Computed values

compound	symmetry	case	functional	remark	result
Ru(CH3NC(CH3)NCH2)(Me-amd)(CO)2 adsorbed on Al/Ru-terminated RuAl(110)	-	Me-amd: N,N'-dimethylacetamidinate	r2SCAN+rVV10//rev-vdW-DF2	the same calculation in rev-vdW-DF2 missed its lab check; the slab's lower magnetic state isn't used	formation energy (reference states: Ru(s), CH4(g), NH3(g), H2O(g), H2(g)) 9.86 eV
the reaction NH2* + O* → NH* + OH* on Si-terminated Mo5Si3(110)	-	-	rev-vdW-DF2	not checked against measurements	ΔEr (each adsorbed species calculated separately) 0.51 eV
a shorted capacitor of polar (Pca21) ZrO2 (111) between Ru(0001) electrodes	-	6 cation planes thick, hcp Ru strained to fit the film, abrupt single-domain model, polarization counted from cubic fluorite, with 1/2 H added for each outermost cation at its top interface, polarized toward the top interface, at the interface that the polarization points toward	r2SCAN+rVV10	not checked against measurements	interface distance d from the film's terminal cations to the electrode's first atomic layer 2.90 Å; intralayer buckling of the electrode's 1st layer 0.12 Å; net Bader charge on the half of the electrode adjacent to the interface 0.68 e/nm²; mean Bader charge on the outermost hydrogen atoms of the film -0.41 e; mean Bader charge on the outermost oxygen atoms of the film -1.28 e; max. height of film H above the film's terminating cation layer 1.34 Å
ordered Hf0.5Zr0.5O2	#7	Ti_Hf-C_O complex, polar orthorhombic phase, Hf and Zr in alternate (001) planes, charge +1, spin 1/2, on the O site with 2 Hf and 1 Zr at a mean 2.11 Å, about C1 symmetry, nucleus: Zr with 6 O at 2.03 to 2.28 Å and 1 C at 2.59 Å, 2.59 Å from the atom with the most spin	HSE06	hardly checked against measurements for such a metal; this charge is never the stable one; the isotropic part is numerically unsure by about 3 MHz; the isotropic part lacks core polarization	A(⁹¹Zr) principal value (smallest in magnitude) -61.3 MHz; intermediate-magnitude principal value of the ⁹¹Zr hyperfine tensor -62.2 MHz; largest-magnitude principal value of the ⁹¹Zr hyperfine tensor -90.6 MHz
2×1-reconstructed Si(100) slab with both atoms of every dimer singly F-terminated	-	Hf atom (in C9H17HfN2; bonded to 2 N and 5 C, and to F of the surface) of reacted HfCp(NMe2)3 (split into C9H17FHfN2 (with F from the slab, with no bond to the surface) and C2H6N (on Si)), coverage 0.85 per nm²	r2SCAN on r2SCAN+rVV10 geometries	other products may be lower	ground-state Bader charge of Hf 2.35 e; Bader charge of Hf with the core hole (hole charge included) 2.33 e; screening electrons gained by the adsorbate with the core hole (Bader count, which overstates charge transfer) 0.17
gaseous La(OEt)3	-	name: triethoxolanthanum	binary-encounter-Bethe (BEB) theory on G0W0 levels//ωB97X-D3(BJ)	not checked against measurements	σ_max (total electron-impact ionization) 30.3 Å²; electron impact energy at maximum σ_ion 76 eV
4H-silicon carbide	-	F_i-Si_C complex, on the quasi-cubic site of C, net spin 1 μB at charge +2 and 0 μB at charge +1, in a metastable form at charge +1	HSE06	one charge is never the lowest (negative U)	configuration coordinate displacement ΔQ for the +2/+1 transition 1.81 amu^½ Å; maximum atomic displacement between charge states +2 and +1 0.22 Å
MoOBr2* dissociation to MoOBr* and Br* on Mo/Si-terminated t-MoSi2(110)	-	-	harmonic transition-state theory on r2SCAN+rVV10//rev-vdW-DF2	the same calculation in rev-vdW-DF2 missed its lab check on barriers	decadic logarithm of the forward rate coefficient in s⁻¹ at 200 °C 4.7; decadic logarithm of the forward rate coefficient in s⁻¹ at 300 °C 6.2; decadic logarithm of the forward rate coefficient in s⁻¹ at 400 °C 7.2; 300 °C reverse rate constant per site at unit coverages, log10(k/s⁻¹) 7.0
monoclinic hafnium oxide	#14	Sr_Hf-Nb_Hf complex, charge -2, spin 1/2, about C1 symmetry, nucleus: Hf with 7 O at 2.05 to 2.24 Å, 3.39 Å from the atom with the most spin	HSE06	hardly checked against measurements for such a metal; the isotropic part lacks core polarization	hafnium-177 hyperfine interaction tensor eigenvalue closest to zero 14.8 MHz; intermediate-magnitude principal value of the ¹⁷⁷Hf hyperfine tensor 15.3 MHz; largest-magnitude principal value of the ¹⁷⁷Hf hyperfine tensor 16.0 MHz
non-crystalline In–Ga–Zn oxide with [In]:[Ga]:[Zn] = 3:1:1	-	O atom (bonded to 1 In and 3 Ga at 1.93 to 2.41 Å), defect-free, quenched sample 7	r2SCAN	such values missed their lab check; a learned potential made the glass; the sign means little, as η is near 1	¹⁷O NMR quadrupolar coupling parameter C_Q -2.03 MHz; asymmetry parameter η of the electric field gradient tensor 0.94
non-crystalline In–Ga–Zn oxide with [In]:[Ga]:[Zn] = 4:1:1	-	In atom (bonded to 5 O; 2.63 Å from the defect) at interstitial H (charge -1; as a hydroxyl; nearest metals Zn at 2.3 Å, In at 2.6 Å, In at 2.6 Å, Zn at 2.9 Å and In at 3.0 Å)	LAK on r2SCAN geometries	such values missed their lab check, which had only other elements; a learned potential made the glass; it may ionize in a larger cell; metals trap two of the electrons, and in HSE06 such forms are almost never as stable as charge +1	¹¹⁵In NMR quadrupolar coupling parameter C_Q 343 MHz
aqueous Si(OSiH3)(OH)F-OSiH3 + H2PO4⁻ reaction (Si–O cleavage, SiO2 cluster model)	-	3 further explicit waters, etchant at 1 mol/L, associative path	ωB97M-V/C-PCM//B3LYP-D4	this method missed its lab check; the change with temperature is unreliable	per-bond log10 TST rate (rate in s⁻¹) for 1 M etchant at T = 80 °C 6.4; per-bond log10 TST rate (rate in s⁻¹) for 1 M etchant at T = 160 °C 5.6
the reaction Ni(CH2CHCH2)(Cp)* → Ni(cyclo[CCHCHCHCH])(CH2CHCH2)* + H* on Al/Ni-terminated NiAl(110) precovered with 4.3 C2H5 per nm²	-	0.94 nm² cell	harmonic transition-state theory on r2SCAN+rVV10//rev-vdW-DF2	the same calculation in rev-vdW-DF2 missed its lab check on clean surfaces' barriers; the layer rearranges into a higher form than its reference, and a lower one may exist; may be too fast, as any rise to the separated fragments isn't counted	decadic logarithm of the forward rate coefficient in s⁻¹ at 200 °C 3.8; decadic logarithm of the forward rate coefficient in s⁻¹ at 300 °C 5.2; decadic logarithm of the forward rate coefficient in s⁻¹ at 400 °C 6.2; base-10 logarithm of the reaction probability per incident gas molecule at 300 °C, if not blocked by the layer -6.2
single Hf adatom on one-layer WS2	-	-	rev-vdW-DF2	the same calculation in r2SCAN+rVV10 missed its lab check on metal adatoms; the adatom is metastable, as it's lower once it enters or rearranges the surface; functionals disagree on its spin	Ead, free-atom reference (negative for exothermic adsorption) -2.043 eV
ZrO2	P21/c	baddeleyite structure, axes a < b < c, β = 99°, in shear on (011) along [100], other stresses relaxed	r2SCAN	-	relative volume change at 1.4% shear strain -0.2 %; relative volume change at 3.5% shear strain -0.5 %; relative volume change at 7% shear strain -1.0 %; relative volume change at 10.5% shear strain -1.5 %; relative volume change at 12.2% shear strain -1.6 %; relative volume change at 14% shear strain -1.4 %
O vacancy with added H and OH near the interface of nitrided SiO2 on the polar faces of 4H-SiC	-	0.9 Å into the amorphous SiO2 from interface 1, the Si face, (0001), of 4H-SiC against nitrided SiO2	r2SCAN	one site in one model; a lower structure may be missing; its rebonding leaves an atom further out short of a bond; the defect moves or rebonds away from this site; not checked against measurements	binding energy (positive if bound) relative to a free H atom and a free OH radical (charge +1 before and after) 7.03 eV
sapphire (alumina)	-	point defect Pt_i, charge -1, spin 1/2, about C1 symmetry, nucleus: Al with 5 O at 1.79 to 2.07 Å, 2.31 Å from the atom with the most spin	r2SCAN on HSE06 geometries	this charge is never the stable one; the isotropic part lacks core polarization	²⁷Al Fermi contact coupling A_iso 104 MHz; ²⁷Al anisotropic hyperfine constant b (A∥ = a + 2b) 5.84 MHz
F- and NH-containing amorphous Si3N4 after atomic rearrangement	-	one impact of a neutral 25 eV Br atom, incident along the normal, on a line that passes 1.77 Å from H 0.7 Å above the top and 1.30 Å from N at the top, slab at 0 K	r2SCAN	not checked against measurements; a longer run might end differently; one trajectory, not a mean; a learned potential made the glass	lasting ΔE: relaxed slab with Br and whatever it lost, at rest, minus pristine slab and free Br -0.66 eV
single Pt adatom on monolayer h-BN under 1.5% of biaxial tension	-	-	HSE06+D3(BJ)//r2SCAN+rVV10	the same calculation in r2SCAN+rVV10 missed its lab check on metal adatoms	Ead, free-atom reference (negative for exothermic adsorption) -1.585 eV
sulfur-doped 2H-WSe2 (P63/mmc) at a doping concentration of 2.0×10²¹ cm⁻³ (6.25% of Se sites)	-	bulk layered crystal, periodic array of neutral dopants, at the undoped r2SCAN+rVV10 lattice, no spin-orbit coupling	LAK on r2SCAN+rVV10 geometries	not checked against measurements	dopant scattering strength for electrons 0.03 eV from the band edge at scattering vector 1.10 Å⁻¹, as rms matrix element times cell volume 2 eV Å³
aqueous-phase conversion of [Sr(C6H5O7)(H2O)5]⁻ to [Sr(C6H5O7)(OH)(H2O)4]²⁻ with release of H⁺	-	ligand, in any protonation state: citrate	r2SCAN-D4/SMD//B3LYP-D4 with 12 explicit outer waters	the same calculation in ωB97M-V/SMD missed its lab check; the method's mean absolute error on like measurements is 2.6 log units	acid dissociation constant (pKa) at 25 °C 13.4
pyridine adsorbed on α-cristobalite SiO2(101) with 4.9 OCH3 per nm²	-	coverage 0.61 per nm², intact	r2SCAN+rVV10	distant slab atoms move, so it may depend on the cell's size	surface deformation energy 0.07 eV; E(adsorbate in adsorbed geometry) − E(relaxed free adsorbate) 0.01 eV; interaction term of the adsorption energy, with adsorbate and surface in their deformed geometries -0.54 eV; E_ads,nl (nonlocal dispersion part of the adsorption energy) -0.30 eV
a free-standing (001) film of 6 cation layers cut from antipolar orthorhombic (Pbca) ZrO2	-	indexed on a 10.1 × 5.3 × 5.1 Å cell, bare, doped with 2 Y for Zr and 1 O vacancy per 53 Å² cell, dopants in the second cation layer	r2SCAN+rVV10	not checked against measurements	mean effective co-ordination number of yttrium 7.85; mean yttrium bond length ⟨d⟩ 2.370 Å; average q_Bader(Y) 2.25 e; shortest Y–Y distance 4.54 Å; minimum distance r_min from Y to the O vacancy site 2.31 Å; avg. bond-vector change (far from dopants) 0.03 Å
a-InGaZnO4 (low density, 5.24 g/cc)	-	Ga atom (bonded to 4 O; to 5 O without the defect; 1.95 Å from the defect) at an O vacancy (charge +2; the missing O was bonded to 1 In and 2 Ga; nearest metals Ga at 2.0 Å, In at 2.6 Å, Zn at 2.8 Å, Ga at 2.8 Å and Ga at 3.2 Å)	LAK on r2SCAN geometries	such values missed their lab check; a learned potential made the glass; includes a lasting rearrangement of the glass	⁷¹Ga quadrupolar coupling constant C_Q 9.0 MHz